Computed values

Within DFT-r2SCAN, MgCdO2 (R-3m, No. 166) is found to have a calculated lowest direct band-gap energy E_dir of 2.457 eV.
Within DFT-r2SCAN, Li2CaTiO4 (I-42m, No. 121) is found to have a V/N of 11 Å3/atom.
Within DFT-HSE06, Ag2CuIn (F-43m) (remark: doubtful: it includes the strain energy of another functional's geometry) is found to have a formation enthalpy of 0.0 eV/atom.
BaGe2 (P-3m1) was studied in HISS, where its density of electronic states g(E) within roughly 0.2 eV on either side of the Fermi level equals 0.067 states/eV per atom.
Within DFT (LDA), AgPbTeF (P4/nmm, No. 129) (remark: doubtful) is found to have an average high-frequency dielectric constant of 13.25 and a directionally averaged long-wavelength refractive index of 3.641.
CaSiSeO6 (P312, No. 149) was studied in SOGGA11, where its calculated E_gap equals 3.7 eV.
Cd2Zn5S4Se3 (R3m) was studied in PET-OMAD-S (machine-learned potential) (remark: without LO-TO splitting), where its top zone-centre optical mode equals 324 cm^-1.
MgO (Fm-3m, No. 225) (+4.5% shear strain between [001] and [110]) was studied in DFT (LDA), where its energy relative to the unstrained structure equals 8.810 meV per atom and its stress in shear equals 6.928 GPa.